First-principles data

According to r2SCAN+rVV10, the reaction O-H* + Mo(cht)(CO)3 → O-Mo(CO)3(cht·H)* (Mo(cht)(CO)3 = tricarbonyl(cycloheptatriene)molybdenum) at a full inhibitor layer of butylphosphonic acid (bound by BuPO3H2 + OH* → PC4H10O3* + H2O; 3.4 per nm²), less one molecule per cell, on a-SiO$_2$ with an OH site density of 4.1 sites/nm² (simulation cell cross-section 1.45 nm²) (remark: one patch of a glass that a learned potential made; the slab has a lower form) has a d(H–C) of the reacting pair at the TS of 1.33 Å, a d(Mo–O) of the reacting pair at the TS of 3.78 Å, a d(O–H) of the reacting pair at the TS of 1.38 Å and a d(Mo–C) of the reacting pair at the TS of 2.56 Å.